First-principles data

amorphous Cu50Ta50 with one added Ir atom, geometry-optimized from the largest cavities, site average / PBEsol on r2SCAN geometries (remark: the same calculation in r2SCAN missed its lab check; a learned potential made the glass; other atoms move most in some hops; single hops understate the barrier to diffusion) / lowest single-hop migration barrier 1.62 eV
NH2/NH-terminated β-Si3N4(0001) (6.0 NH2 nm⁻², 6.0 NH nm⁻²), band of the antisymmetric Si-C stretch of CH3 bonded to Si (mixed with the rock of CH3 bonded to Si; one mode per cell) at the reacting site after the step N-H* + SiMe3Cl → N-SiMe3* + HCl, cell area 1.5 nm² / r2SCAN+rVV10 (remark: such values missed their lab check in r2SCAN+rVV10; the product may have lower forms) / band position (harmonic approximation) 681 1/cm / harmonic freq. (deuterated, H → D) 548 1/cm